Calculated properties

Q: What does GGA-PBEsol give for a neutral bismuth antisite on the barium site in Ba4BiP (space group P4/mmm) (24-atom simulation cell, with respect to the elemental phases)?
A: The E_form is 0.3 eV.